{"compound": "Sn2P2S6", "space_group": "Pc", "method": "r2SCAN+rVV10", "net magnetic moment [μB/atom]": 0.00}
{"compound": "tantalum oxyphosphate", "space_group": "Cmcm, #63", "method": "r²SCAN", "net magnetic moment [μB/atom]": 0.00}
{"compound": "ThZr3Te", "space_group": "I4/mmm, #139", "method": "r2SCAN+rVV10", "net magnetic moment [μB/atom]": 0.00}
{"compound": "La5Pb3Se", "space_group": "P6_3/mcm, #193", "method": "GGA-PBE", "net magnetic moment [μB/atom]": 0.00}
{"compound": "CuSb2Se4", "space_group": "P-3m1, #164", "method": "GGA-PBE", "net magnetic moment [μB/atom]": 0.00}
{"compound": "VTcO6", "space_group": "C2, #5", "method": "r2SCAN+rVV10", "net magnetic moment [μB/atom]": 0.00}
{"compound": "CsBeBN2", "space_group": "Cm, #8", "method": "r2SCAN+rVV10", "net magnetic moment [μB/atom]": 0.00}
{"compound": "Ta2CAs", "space_group": "P63/mmc", "method": "r²SCAN", "net magnetic moment [μB/atom]": 0.00}